Simulation summary

Crystal  System  Functional  Remark  Energy of the transition state relative to the neutral passivated site alone and an electron at the conduction edge of Si0.75Ge0.25 [eV]  Energy of the final state relative to the neutral passivated site alone and an electron at the conduction edge of Si0.75Ge0.25 [eV]
a Si dangling bond (backed by two Ge and one O) near the interface of HfO2/SiO2 on Si0.75Ge0.25(001) strained to Si  0.4 Å into the Si0.75Ge0.25 from interface 4, the lower (001) face of Si0.75Ge0.25 against SiO2, total charge -1, reaction: Si-H → bare Si + H in a nearby bond  r2SCAN meta-GGA  one path at one site in one model; the bonds that change differ from those named; the same calculation in HSE06 missed its lab check  2.37  1.74